Computed values

hafnium ditelluride in P6₃mc; RPA@r2SCAN; formation energy -0.9 eV per atom
ZrRuFeGe in F4̄3m; MS2 (remark: doubtful: it includes the strain energy of another functional's geometry); formation energy -0.5 eV per atom
SrCaMgSi₇ in P4̄m2; r²SCAN; formation energy -0.1 eV per atom
PtNi₂CuGa₄ in P4mm; r²SCAN; formation energy -0.3 eV per atom
TaRu4Al3 in P4/mmm; AM05; formation energy -0.7 eV per atom
Ga₄GeSb₂Se in I4̄2m; LDA; formation energy -0.2 eV per atom
AgCd₂InS₄ in Cm; N12; formation energy -0.4 eV per atom
molybdenum dioxide in Fm3̄m; PBEsol; formation energy -1.8 eV per atom; vs expt.: MoO2 (P21/c): formation enthalpy = -588.9 kJ/mol (298 K)
calcium magnesium oxide in Pmmn; HSE06; formation energy -2.8 eV per atom
TaNbPt₂Se₆Te₂ in P3m1; PET-OMAD-S (machine-learned potential) (remark: doubtful: it includes the strain energy of another functional's geometry); formation energy -0.5 eV per atom
BaHgSb₂ in P4/nmm; HSE06 (remark: doubtful: it includes the strain energy of another functional's geometry); formation energy -0.6 eV per atom
In₃S₄ in Cmmm; SCAN (remark: doubtful: it includes the strain energy of another functional's geometry); formation energy -0.7 eV per atom
NiAu₂CuSn₄ in C2/m; SevenNet-l3i5 (machine-learned potential); formation energy -0.2 eV per atom
CeFeSi₂ in Cmcm; r²SCAN; formation energy -0.5 eV per atom
Ni7Ge4 in Imm2; MACE-MPA-0 (machine-learned potential); formation energy -0.3 eV per atom
Hf₂Mo₂C₃ in R3̄m; PBEsol; formation energy -0.3 eV per atom